Computed values

Compound; Symmetry; Theory; Remark; Energy relative to the Pm phase [meV per atom]
GaIn3N4; P6_3mc, no. 186; LDA; doubtful: it includes the strain energy of another functional's geometry; -17.43